First-principles data

anisotropic Eliashberg theory in PBEsol predicts that hexagonal PbAl$_5$Ba$_5$ [No. 187] has a critical temperature within the anisotropic Migdal–Eliashberg formalism of 0.2 K.

anisotropic Eliashberg theory in PBEsol predicts that tetragonal OsZr$_2$ [No. 140] has a critical temperature within the anisotropic Migdal–Eliashberg formalism of 1.4 K.

anisotropic Eliashberg theory in PBEsol gives tetragonal NbTi$_2$B$_2$ [No. 127] a critical temperature within the anisotropic Migdal–Eliashberg formalism of 3.9 K.

anisotropic Eliashberg theory in PBEsol predicts that tetragonal ordered Na$_{0.2}$Li$_{0.8}$ [No. 139] has a critical temperature within the anisotropic Migdal–Eliashberg formalism of 0.1 K.

anisotropic Eliashberg theory in PBEsol gives C14 YMg2 [P63/mmc] a critical temperature within the anisotropic Migdal–Eliashberg formalism of 0.7 K.

anisotropic Eliashberg theory in PBEsol predicts that Heusler InAu$_2$Sc has a critical temperature within the anisotropic Migdal–Eliashberg formalism of 1.3 K. In experiments on InAu2Sc (CsCl type, Pm-3m), the superconducting temperature is 3.02 K.

anisotropic Eliashberg theory in PBEsol gives BaPtGe3 [I4mm] a critical temperature within the anisotropic Migdal–Eliashberg formalism of 0.0 K.

anisotropic Eliashberg theory in PBEsol gives cubic ordered LiHg$_{0.5}$Cd$_{0.5}$ [No. 216] a critical temperature within the anisotropic Migdal–Eliashberg formalism of 0.7 K.

anisotropic Eliashberg theory in PBEsol gives orthorhombic IrRhSr [No. 74] a critical temperature within the anisotropic Migdal–Eliashberg formalism of 13.2 K.

anisotropic Eliashberg theory in PBEsol predicts that orthorhombic CuLu$_2$Si$_3$ [No. 44] has a critical temperature within the anisotropic Migdal–Eliashberg formalism of 0.0 K.

anisotropic Eliashberg theory in PBEsol gives trigonal AgPd$_2$H$_2$ [No. 164] a critical temperature within the anisotropic Migdal–Eliashberg formalism of 0.2 K.

anisotropic Eliashberg theory in PBEsol gives orthorhombic Co$_2$TcNb$_3$ [No. 42] a critical temperature within the anisotropic Migdal–Eliashberg formalism of 5.8 K.

anisotropic Eliashberg theory in PBEsol predicts that ScRu2 [P63/mmc] has a critical temperature within the anisotropic Migdal–Eliashberg formalism of 7.6 K. Experimentally, it has a superconducting temperature of 1.67 K (C14).

anisotropic Eliashberg theory in PBEsol predicts that hexagonal BiPbTl [No. 187] has a critical temperature within the anisotropic Migdal–Eliashberg formalism of 4.0 K.

anisotropic Eliashberg theory in PBEsol gives ZrCu5 [F-43m] a critical temperature within the anisotropic Migdal–Eliashberg formalism of 1.1 K.

anisotropic Eliashberg theory in PBEsol predicts that hexagonal Pb$_2$TcZr$_6$ [No. 189] has a critical temperature within the anisotropic Migdal–Eliashberg formalism of 4.4 K.